## As4SOSe4 (space group Cm)
MACE-MPA-0+D3(BJ) (machine-learned potential) results
remark: doubtful: the cell and its end members may not have kept one structure
energy of mixing from As2SSe2 and As2OSe2 in the C2/m structure: 19.75 meV/atom